Simulation summary

## rutile SnO<sub>2</sub>, substitutional indium impurity at the tin site, charge 0, spin 1/2, about Cs symmetry, nucleus: Sn with 6 O at 1.99 to 2.15 Å, 2.15 Å from the atom with the most spin
hybrid DFT (HSE06) results
remark: the isotropic part lacks core polarization
a<sub>iso</sub>(¹¹⁹Sn): 115 MHz
axial component b of the tin-119 hyperfine tensor (A∥ = A<sub>iso</sub> + 2b): 4.57 MHz